{"formula": "AuSiP", "sg": "P6_3mc, no. 186", "xc": "r2SCAN meta-GGA", "formation energy [eV/atom]": -0.2}
{"formula": "Sr2TiSiN4", "sg": "Pca2_1, no. 29", "xc": "r2SCAN meta-GGA", "formation energy [eV/atom]": -1.4}
{"formula": "Al2Mo3O8", "sg": "P6_3mc, no. 186", "case": "NM calculation", "xc": "r2SCAN meta-GGA", "formation energy [eV/atom]": -2.4}
{"formula": "Sc3SiN", "sg": "Pm-3m, no. 221", "xc": "r2SCAN meta-GGA", "formation energy [eV/atom]": -1.2}
{"formula": "K2NaTe2I", "sg": "P63/mmc", "xc": "r2SCAN+rVV10", "formation energy [eV/atom]": -1.1}
{"formula": "K2Ba4Sn7Sb2O24", "sg": "C2/m, no. 12", "xc": "r2SCAN meta-GGA", "formation energy [eV/atom]": -2.1}
{"formula": "Cs2Hf2Ge3Ta2O16", "sg": "Cmm2, no. 35", "xc": "r2SCANh", "formation energy [eV/atom]": -2.7}
{"formula": "Tb4Hf3O12", "sg": "P-1, no. 2", "xc": "r2SCAN meta-GGA", "formation energy [eV/atom]": -3.9}
{"formula": "Be2AlPSe2", "sg": "Cmc2_1, no. 36", "xc": "HSE06 hybrid DFT", "formation energy [eV/atom]": -0.8}
{"formula": "Pb2TiO4", "sg": "P4_2/mbc, no. 135", "xc": "HSE06 hybrid DFT", "formation energy [eV/atom]": -2.0}
{"formula": "CuMnO3", "sg": "P-1, no. 2", "xc": "r2SCAN+U", "formation energy [eV/atom]": -1.4}
{"formula": "Fe3TaSb2O12", "sg": "Cmmm, no. 65", "xc": "r2SCAN+U", "formation energy [eV/atom]": -2.0}
{"formula": "Ba16CuZn3Ga4N16", "sg": "Pmmm", "xc": "optB86b-vdW", "formation energy [eV/atom]": -0.6}
{"formula": "Ir3Te4", "sg": "R-3m, no. 166", "xc": "rev-vdW-DF2", "formation energy [eV/atom]": 0.0}
{"formula": "ZnGa2SnP4", "sg": "P-42m, no. 111", "xc": "r2SCAN meta-GGA", "formation energy [eV/atom]": -0.4}
{"formula": "K2Si4O9", "sg": "C2/m, no. 12", "experiment": "K2Si4O9 (β): formation enthalpy -4330.4 kJ/mol (298 K)", "xc": "r2SCAN meta-GGA", "formation energy [eV/atom]": -2.8}
{"formula": "BaZn4Sc2O8", "sg": "P2/m, no. 10", "xc": "r2SCAN meta-GGA", "formation energy [eV/atom]": -2.5}
{"formula": "Mn3Ge", "sg": "Cmcm, no. 63", "xc": "r2SCAN meta-GGA", "formation energy [eV/atom]": -0.1}
{"formula": "Sr4LaBiTe4", "sg": "I4/m, no. 87", "xc": "r2SCAN meta-GGA", "formation energy [eV/atom]": -1.9}
{"formula": "Sr2HgSn", "sg": "Fm-3m, no. 225", "xc": "r2SCAN meta-GGA", "formation energy [eV/atom]": -0.7}
{"formula": "SiO2", "sg": "P61", "experiment": "SiO2 (alpha quartz, P3121): formation enthalpy -910.7 kJ/mol (single crystal, 298.15 K)", "xc": "r2SCAN meta-GGA", "formation energy [eV/atom]": -3.1}
{"formula": "Bi14O14(TeO3)4TeSe2", "sg": "Fmm2, no. 42", "xc": "r2SCAN+rVV10", "formation energy [eV/atom]": -1.2}
{"formula": "GeAs2Se4", "sg": "R-3m, no. 166", "xc": "r2SCAN+rVV10", "formation energy [eV/atom]": -0.1}
{"formula": "InSb2O6", "sg": "P42/mnm", "xc": "r2SCAN+rVV10", "formation energy [eV/atom]": -1.6}